Simulation summary

HSE06-D3(BJ)//r2SCAN+rVV10 predicts that the reaction [C2H3O2]* + MoF6 → F* + [C2H3O2]MoF5 at a full inhibitor layer of acetic acid (bound by AcOH + OH* → C2H3O2* + H2O; 3.4 per nm²) on amorphous SiO$_2$ with 4.1 OH/nm² (simulation cell cross-section 1.45 nm²) (remark: not checked against measurements; an unconfirmed saddle; one patch of a glass that a learned potential made; the slab has a lower form) has a transition-state energy relative to the separated reactants of 1.15 eV and a transition-state energy relative to the adsorbed state of 1.50 eV.
r2SCAN + Boltzmann transport with a constant mean free path gives LiNi$_2$P$_2$ [#139] (r2SCAN-relaxed structure) (remark: this method missed its lab check; a component's sign depends on the scattering that is assumed) an ordinary Hall effect (OHE) coefficient in a weak a-axis magnetic field at 295 K (negative for electrons) of -1.96 ×10⁻¹⁰ m³/C, an ordinary part of the weak-field Hall coefficient at 295 K for H//c (R$_H$ < 0 if electron-like) of 0.413 ×10⁻¹⁰ m³/C and an orientationally averaged weak-field ordinary Hall coefficient at 295 K of -1.17 ×10⁻¹⁰ m³/C.
DFT-PBEsol gives Th at the Σ5 (310)[001] symmetric tilt grain boundary in fcc Ir (one solute atom per 0.94 nm²) (remark: only its sign in r2SCAN was checked against measurements) a Rice-Wang ΔW$_{sep}$ per solute, most favorable free-surface site on either side of the fracture (< 0 embrittling) of -1.40 eV.
DFT (r2SCAN) gives an O atom (bonded to 2 In and 2 Zn; 3.27 Å from the defect) (the lower in shift of 2 such) at an O vacancy holding one H (charge +1; as H on metal; the missing O was bonded to 3 In and 1 Zn; nearest metals In at 2.0 Å, In at 2.3 Å, In at 2.5 Å, Zn at 2.6 Å and Zn at 2.6 Å) in a-In-Zn-O (cation ratio In:Zn = 1:1) (remark: not checked against measurements; a learned potential made the glass; without the cell's charged background, about 0.2 eV higher per unit of positive charge; with the core hole its sign may differ) an O 1s BE shift (initial state only) vs. mean O BE of the defect-free film of -0.14 eV and a defect-induced initial-state shift in the O 1s binding energy of the same atom of -0.07 eV.
CCSD(T)//ωB97X-D3(BJ) predicts that the gas-phase reaction MoO2Br2 + SiH3NHSiH3 → MoO2(N(SiH3)2)Br + HBr (second reactant: a molecular model of an imide bridge; surface modeled: silicon nitride) (remark: not checked against measurements) has an enthalpy change from reactants to products at 298 K of 28.2 kJ/mol.
DFT (r2SCAN) predicts that an O atom (bonded to 2 In, 1 Ga and 1 Zn; 2.82 Å from the defect) at interstitial H (charge -1; as a hydroxyl; nearest metals Zn at 2.4 Å, Zn at 2.7 Å, In at 2.7 Å, In at 2.7 Å and In at 2.8 Å) in amorphous 1:3:6 indium-gallium-zinc oxide (remark: such values missed their lab check; a learned potential made the glass; metals trap two of the electrons, and in HSE06 such forms are almost never as stable as charge +1; includes a lasting rearrangement of the glass) has a NQCC C_Q for ¹⁷O of -2.10 MHz and a quadrupolar asymmetry of 0.51.
DFT (r2SCAN) predicts that F on O's site next to Ge on Al's site in alpha-Al2O3 [R-3c] (charge 0) has a Bader effective charge of an individual Al atom at a distance of 2.3 Å from the defect center of 2.52 e, a Bader effective charge of an individual Al atom at a distance of 2.4 Å from the defect center of 2.52 e, a Bader effective charge of an individual O atom at a distance of 2.4 Å from the defect center of -1.63 e, a Bader effective charge of an individual O atom at a distance of 2.5 Å from the defect center of -1.63 e, a net Bader charge of one oxygen atom located 2.6 Å from the center of the defect, for the lower-valued of 2 kinds of site there of -1.68 e and a mean Bader charge on the 2 O atoms in the higher-valued of 2 groups at 2.6 Å from the defect centre of -1.60 e.
hybrid DFT (HSE06) predicts that an N dangling bond (back-bonded to two Si) near the SiO$_2$/Si$_3$N$_4$ interface (4.4 Å deep in a-Si$_3$N$_4$, measured from interface 1) (remark: one site in one model; this method missed its lab check) has a 0/-1 CTL referenced to the VBM of amorphous Si$_3$N$_4$ of 1.30 eV.
hybrid DFT (HSE06) gives wurtzite AlN with Ga on 12.5% of the cation sites and La on 12.5% of the cation sites (stress-free, one quasi-random Al36Ga6La6N48 cell, single domain) (remark: not checked against measurements) a stiffness matrix element C11 of 303 GPa, a stiffness matrix element C12 of 129 GPa, a stiffness matrix element C13 of 107 GPa, a stiffness matrix element C33 of 308 GPa and a stiffness matrix element C44 of 85 GPa.
B3LYP-D4/C-PCM with no outer waters gives aqueous [Pt(H2O)4]²⁺ (square planar, singlet) a maximum harmonic vibrational wavenumber of 3750 1/cm.
RPBE//rev-vdW-DF2 gives BHF2 adsorbed on Mo(321) (remark: the same calculation in rev-vdW-DF2 missed its lab check) a surface binding energy of the adsorbate, E$_b$ (negative if bound) of -0.52 eV and an E$_{form}$ (ref. HF(g), BH$_3$(g), H$_2$(g)) of -3.24 eV.
DFT (r2SCAN) gives polar orthorhombic (Pca21) HfO2 with Sn on 18.8% of the cation sites (stress-free, one quasi-random Hf26Sn6O64 cell, single domain, axis 1 the long one and 3 along the polarization as counted from fluorite) (remark: not checked against measurements) a stiffness matrix element C44 of 92 GPa, a stiffness matrix element C55 of 60 GPa and a stiffness matrix element C66 of 118 GPa.
unimolecular rate theory on ωB97M-V//PBE0-D3(BJ) predicts that gaseous WH2Cp2 (10 Pa mixed with 100 Pa of N$_2$) (remark: this method missed its lab check on main-group rates; the fastest channel needs a change of spin, so may be far slower) has a log10 of an upper bound on the summed rates of all one-step unimolecular decomposition channels in s⁻¹ at 100 °C of -4.9, a log10 of an upper bound on the summed rates of all one-step unimolecular decomposition channels in s⁻¹ at 200 °C of 0.0, a log10 of an upper bound on the summed rates of all one-step unimolecular decomposition channels in s⁻¹ at 300 °C of 3.2, a log10 of an upper bound on the summed rates of all one-step unimolecular decomposition channels in s⁻¹ at 400 °C of 5.3 and a temperature for an upper-limit total one-step unimolecular decomposition rate of 0.01 s⁻¹ of 155 °C.
HSE06 on r2SCAN geometries predicts that an O atom (bonded to 3 In and 1 Zn; 3.36 Å from the defect) at an O vacancy (charge +2; the missing O was bonded to 3 In and 1 Zn; nearest metals Zn at 1.9 Å, In at 2.1 Å, In at 2.4 Å, In at 2.9 Å and In at 3.3 Å) in a-In-Zn-O (cation ratio In:Zn = 2:1) (remark: such values missed their lab check; a learned potential made the glass; includes a lasting rearrangement of the glass) has a NQCC C_Q for ¹⁷O of 2.52 MHz.
DFT-PBEsol gives B2 RhBe (r2SCAN-relaxed structure) a ballistic-limit conductance per cross-sectional area, current crossing the (001) plane of 1.40 ×10¹⁵ S/m², a ballistic-limit conductance per cross-sectional area, current crossing the (110) plane of 1.43 ×10¹⁵ S/m² and a ballistic-limit conductance per cross-sectional area, current crossing the (111) plane of 1.44 ×10¹⁵ S/m².
DFT-PBEsol predicts that w-AlN:B with B at 4.17% of cation sites ((0001) growth plane, 0% biaxial strain, one quasi-random Al$_{46}$B$_2$N$_{48}$ simulation cell, free of domain walls) (remark: the same calculation in r2SCAN+rVV10 missed its lab check) has a piezoelectric charge constant d$_{33}$,f of a clamped film, perpendicular to the film plane of 4.30 pm/V.